DFT results

monoclinic ordered MoTe<sub>1.25</sub>S<sub>0.75</sub> [Cm]; r2SCAN+rVV10; hole mass (harmonic mean over directions) 1.606 m_e; energy of mixing from MoS2 and MoTe2 in the R3m structure 27.17 meV/atom
InSbTe2 [R3m], (11-20) surface, 6.4 Å film; sX-LDA; electron affinity 4.43 eV
orthorhombic Zr<sub>3</sub>Ni<sub>4</sub>Si<sub>4</sub> [Immm]; r2SCAN+rVV10+SOC; density of states within about 0.4 eV of the Fermi level 0.379 states/eV per atom
Ag9Cu [P4/m], (110) surface, 9.0 Å film; LDA (remark: doubtful: the cell, or its vacuum, may be too small for this result); work function 4.38 eV